Computed values

| formula | space group | case | method | remark | result |
|---|---|---|---|---|---|
| GaSb-I | - | complex formed by Ga on the Sb site and Ga on the Sb site, in its lowest form at each charge | HSE06 | the pair may not be bound; not checked against measurements | change in formation energy at a hydrostatic volume change of -1.5% (charge -3, Fermi level at the valence band top) -70 meV; change in formation energy at -2% biaxial strain in the (001) plane in the most favourable orientation (charge -3, Fermi level at the valence band top) -448 meV; change in formation energy at -1% strain under uniaxial stress along [110] in the most favourable orientation (charge -3, Fermi level at the valence band top) -261 meV; change in formation energy at +1% strain under uniaxial stress along [110] in the most favourable orientation (charge -3, Fermi level at the valence band top) -96 meV |
| hydroxylated β-Ga2O3(010), with 5.8 terminal OH and 5.8 bridging OH per nm² | - | surface O atom (bonded to H and Ga, and to Si of the adsorbate; donating an H bond to O; 0.2 Å above the adsorbate-free surface's top heavy atom) beside the adsorbed product of the step O-H* + Si2Cl6 → O-Si(SiCl3)Cl2* + HCl (SiCl3 = trichlorosilyl), coverage 0.73 per nm² | r2SCAN+rVV10 | the product may have lower forms | bond length O-H 1.00 Å; bond length O-Ga 1.93 Å; bond length O-Si (to the adsorbate) 1.80 Å; hydrogen-bond length from H to its acceptor (donated to O) 1.64 Å |
| pristine monoclinic HfO<sub>2</sub>(001) | - | surface Hf atom (bonded to 4 O and 2 H; 0.8 Å below the adsorbate-free surface's top heavy atom) beside reacted SiHMe3 (split into C3H9Si (on Hf and O) and H (on Hf)), coverage 0.95 per nm² | r2SCAN+rVV10 | the surface is metastable, as it has a lower form; other products may be lower | shortest bond length Hf-O 1.91 Å; longest bond length Hf-O 2.11 Å; shortest bond length Hf-H 1.98 Å; longest bond length Hf-H 2.35 Å |
| amorphous Ga-Zn oxide (Ga:Zn = 5:1) | - | O atom (neighbours Ga at 1.87 Å (which has 4 O), Ga at 1.88 Å (4 O), Zn at 1.93 Å (4 O); 2.53 Å from the defect) at an O vacancy (charge 0; the missing O was bonded to 2 Ga and 1 Zn; nearest metals Ga at 1.6 Å, Ga at 1.6 Å, Zn at 2.3 Å, Ga at 2.9 Å and Ga at 3.2 Å), 1 eV broadening, energy scale calibrated to ZnO's measured peak | LAK with a full core hole on r2SCAN geometries | such values missed their lab check; a learned potential made the glass | onset of the O K-edge absorption (where the cross-section reaches 0.25 Mb) 532.82 eV; centroid of the O K-edge absorption (over 528 to 548 eV) 538.72 eV; peak energy of the O K-edge absorption (1st of 3 peaks) 534.2 eV; peak energy of the O K-edge absorption (2nd of 3 peaks) 537.4 eV; peak energy of the O K-edge absorption (3rd of 3 peaks) 545.2 eV |
| MoP | P-6m2, hexagonal | bound Cl–vacancy pair, with the vacancy on the P site, | PBEsol on rescaled r2SCAN geometries | not checked against measurements | log10 of the vacancies per host atom needed to trap half of the Cl (100 °C) -87.0; log10 of the vacancies per host atom needed to trap half of the Cl (400 °C) -48.5; log10 of the vacancies per host atom needed to trap half of the Cl (800 °C) -30.7 |
| hydroxylated α-cristobalite SiO<sub>2</sub>(101) with 4.9 single silanols per nm² | - | reaction O-AlH2(NEtMe2)* + O3 → O-AlH(NEtMe2)(OOOH)* (oxidant's insertion; following O-H* + AlH3(NEtMe2) → O-AlH2(NEtMe2)* + H2; the grafted Al is bonded to one O of the surface), 1.63 nm² cell | rev-vdW-DF2//r2SCAN+rVV10 | not checked against measurements | adsorption energy before reaction (negative if bound) -0.31 eV; reaction energy (from the separated reactants to the product) -3.78 eV; reaction energy (from the separated reactants to the product, at the best site found) -3.97 eV |
| reaction 2 Ni(iPr-dad)2(g) + 3 AlH3(N(CH3)3)(g) → Ni2Al3(s) + 3 N(CH3)3(g) + 32/3 CH3CCH(g) + 19/6 H2(g) + 8 NH3(g) | - | iPr-dad: 1,4-diisopropyl-1,4-diazabutadiene | RPBE//rev-vdW-DF2 | this method missed its lab check, putting depositions too far uphill | electronic reaction energy 10.39 eV; reaction free energy with each gas at 1 bar (200 °C) -6.43 eV; reaction free energy with each gas at 1 bar (300 °C) -9.66 eV; reaction free energy with each gas at 1 bar (400 °C) -12.87 eV |
| NiCp(NO) adsorbed on Ni/Si-terminated NiSi(111) precovered with 1.9 (Cp) per nm² | - | 1.54 nm² cell | r2SCAN+rVV10//rev-vdW-DF2 | the same calculation in rev-vdW-DF2 missed its lab check on clean surfaces; the clean surface's cell may differ in width | change in adsorption energy from the clean surface (positive if weaker) 0.27 eV |
| bare GaP (110) surface | - | reaction Te(C2H5)2(g) → TeC2H5* + C2H5* (dissociative adsorption; TeC2H5 goes to the Ga atom and C2H5 to the P atom) at two bonded surface atoms (bare Ga and bare P), 1.25 nm² cell | r2SCAN+rVV10 | - | length of the new Te-Ga bond in the product 2.58 Å; length of the new C-P bond in the product 1.86 Å |
| AlN:Mg,Zr (16.7 and 16.7 cat%, respectively), layered hexagonal structure with the layers fixed flat | - | clamped to the wurtzite phase's (0001) plane at -1% biaxial strain, one quasi-random Al32Mg8Zr8N48 cell | HSE06 on r2SCAN+rVV10 geometries | not checked against measurements | energy relative to the wurtzite film 314.8 meV per formula unit |
| O-deficient site (V_O) with added H close to the a-Al<sub>2</sub>O<sub>3</sub>/a-SiO<sub>2</sub> interface | - | 0.5 Å into the amorphous Al2O3 from interface 2 | r2SCAN | one site in one model; shallow levels aren't counted; the passivant doesn't stay bonded at the defect; includes a wider rearrangement of the stack; probably a metastable form; its depth differs with its charge | stable charge with the Fermi level at the VBM of amorphous Al2O3 3 e; stable charge with the Fermi level at the CBM of amorphous Al2O3 -1 e |
| H<sub>2</sub>SO<sub>4</sub>-mediated Mo–O bond scission in the MoO<sub>3</sub> model cluster MoO<sub>2</sub>(OH)-OMoO<sub>2</sub>OH in water | - | 3 further explicit waters, etchant at 1 mol/L, its parts already together, a path on which the metal first binds the new group | PBE0-D3(BJ)/SMD//B3LYP-D4 | this method missed its lab check; the change with temperature is unreliable; the metal has fewer neighbors than in many solids, so may react far more easily than its film; the metal may hold too few waters; ωB97M-V's barriers on metals are below measured ones; forms with a further bridge, which can be much lower, were left out | log10 of the Eyring rate per bond in s⁻¹ (80 °C, 1 mol/L of preassociated etchant) 3.1; log10 of the Eyring rate per bond in s⁻¹ (160 °C, 1 mol/L of preassociated etchant) 2.8 |
| alpha-Al<sub>2</sub>O<sub>3</sub> | R-3c, rhombohedral | complex formed by an interstitial H atom and Zn substituting for Al, net spin 1 μB at charge +1 and 0 μB at charge 0 | HSE06 | such barriers missed their lab check, and real ones can be far lower | classical capture barrier from the configuration-coordinate curves (hole capture at charge 0) 0.05 eV; Marcus capture barrier (hole capture at charge 0) 0.08 eV |
| amorphous InGaZnO_x (In/Ga/Zn molar ratio 1/1/4) | - | O atom (neighbours Ga at 1.81 Å (which has 4 O), Ga at 1.85 Å (4 O), In at 2.52 Å (6 O); 2.66 Å from the defect) at interstitial H (charge -1; as H on metal; nearest metals Zn at 1.6 Å, Ga at 2.2 Å, Ga at 2.6 Å, Ga at 3.0 Å and Zn at 3.1 Å) | r2SCAN ΔSCF | not checked against measurements; a learned potential made the glass; usually not the lowest form at this charge; includes a lasting rearrangement of the glass; without the cell's charged background, about 0.2 eV higher per unit of positive charge | core-level O 1s binding-energy shift (relative to its element's mean in the defect-free film) -0.41 eV |
| aqueous oxidation of the Ge-Ge bond of Ge(OGeH3)(GeH3)2-GeH3 (a cluster model of germanium under its native oxide) by peracetic acid | - | 3 further explicit waters, etchant at 1 mol/L, multistep oxidation | LC-ωPBE-D3(BJ)/SMD//B3LYP-D4 | this method missed its lab check | Gibbs energy of the reactant complex relative to the separated reactants (25 °C) 16.4 kJ/mol; Gibbs energy of the first transition state relative to the separated reactants (Ge-O forms, 25 °C) 82.7 kJ/mol; Gibbs energy of the intermediate relative to the separated reactants (adduct, 25 °C) 25.0 kJ/mol; Gibbs energy of the second transition state relative to the separated reactants (Ge-O forms, Ge-Ge breaks, O-O breaks and H transfer, 25 °C) 128.7 kJ/mol; Gibbs energy of the product complex relative to the separated reactants (25 °C) -360.9 kJ/mol |
| an In vacancy near the interface of HfO2 on In-terminated InAs(001) | - | 3.5 Å into the InAs from interface 2, the lower cation-terminated (001) face of InAs against HfO2, at a site bonded to 4 As | TASK | one site in one model; shallow levels aren't counted; a nearby site is lower; a lower state of another sort isn't counted; the defect moves or rebonds away from this site | stable charge with the Fermi level at the VBM of InAs 1 e; stable charge with the Fermi level at the CBM of InAs -3 e |
| cubic Y<sub>2</sub>O<sub>3</sub> | - | complex formed by an interstitial H atom and Hf substituting for Y, charge -1, spin 1/2, on the Y site with 6 O at a mean 2.28 Å, about C1 symmetry, nucleus: Hf with 6 O at 2.06 to 2.14 Å, part of the defect, 3.52 Å from the atom with the most spin | r2SCAN on HSE06 geometries | hardly checked against measurements for such a metal; the isotropic part lacks core polarization | isotropic ¹⁷⁷Hf hyperfine coupling a 14.9 MHz; axial ¹⁷⁷Hf hyperfine coupling b (A∥ = a + 2b) 0.21 MHz |
| amorphous InGaZnO_x (In/Ga/Zn molar ratio 2/1/2) | - | In atom (bonded to 4 O; 3.57 Å from the defect) at an O vacancy holding one H (charge +1; as H on metal; the missing O was bonded to 1 In, 1 Ga and 1 Zn; nearest metals Ga at 1.9 Å, Zn at 2.2 Å, Zn at 2.7 Å, In at 3.0 Å and Ga at 3.7 Å) | HSE06 on r2SCAN geometries | such values missed their lab check, which had only other elements; a learned potential made the glass | quadrupole coupling C_Q of ¹¹⁵In -214 MHz |
| interstitial B near the a-SiO<sub>2</sub>/a-InGaZnO<sub>4</sub> interface | - | 0.6 Å into the amorphous SiO2 from interface 2, bonded to 3 O at charge +3, bonded to 3 O at charge +1 | r2SCAN | one site in one model; includes a wider rearrangement of the stack; the defect moves or rebonds away from this site; not converged with the cell's size; an unsure charge correction; the same calculation in HSE06 missed its lab check | effective correlation energy U (charge +2) -2.73 eV |
| 4H-SiC | P6<sub>3</sub>mc, hexagonal | interstitial Rh atom, 4H polytype, charge +2, spin 1/2, about Cs symmetry, nucleus: C with 4 Si at 1.91 to 2.01 Å and 1 Rh at 2.20 Å, 2.2 Å from the atom with the most spin, mean of 2 alike | HSE06 | - | principal ¹³C hyperfine value (smallest in size) 7.06 MHz; principal ¹³C hyperfine value (middle in size) 7.15 MHz; principal ¹³C hyperfine value (largest in size) 13.3 MHz; core-polarization part of the isotropic ¹³C hyperfine coupling -0.83 MHz |
| the reaction SiH2Cl2* → SiH2Cl* + Cl* on Si-terminated CoSi2(111) precovered with 3.6 CO per nm² | - | 1.12 nm² cell | harmonic transition-state theory on optB88-vdW//rev-vdW-DF2 | the same calculation in rev-vdW-DF2 missed its lab check on clean surfaces' barriers | log10 of the forward rate constant in s⁻¹ (200 °C) 2.6; log10 of the forward rate constant in s⁻¹ (300 °C) 4.2; log10 of the forward rate constant in s⁻¹ (400 °C) 5.3; log10 of the backward rate constant in s⁻¹ (300 °C, per site at unit coverages) 2.5; log10 of the reaction probability per collision from the gas (300 °C, if the layer doesn't block it) -6.8 |
| fluorine at the [1-10] tilt Σ11 (113) symmetric coincidence-site-lattice grain boundary in FCC Al | - | most stable interstitial site, one solute atom per 0.93 nm² | r2SCAN | this method missed its lab check | segregation energy from its most stable form, off the lattice sites beside an empty Al site, in bulk Al (negative if bound) -0.25 eV |
| Sn_6 cluster adsorbed on Rh(111) | - | lowest form found, unreacted with the surface | RPBE | the same calculation in r2SCAN+rVV10 missed its lab check; a larger cell may hold a lower, longer shape; the program warned about an electronic state | binding energy per atom against isolated adatoms (positive if bound) 0.02 eV; energy to detach one atom as an isolated adatom -0.08 eV; binding energy per atom against free atoms (positive if bound) 4.09 eV; energy to split into adsorbed clusters of 4 and 2 atoms -0.15 eV; energy to split into adsorbed clusters of 3 and 3 atoms -0.15 eV |
| MoSi<sub>2</sub>(110) surface step CH<sub>3</sub>OH(a) → CH<sub>2</sub>OH(a) + H(a) (tetragonal phase, Mo/Si-terminated) | - | - | RPBE//rev-vdW-DF2 | not checked against measurements | reaction energy (each species adsorbed separately) 0.66 eV |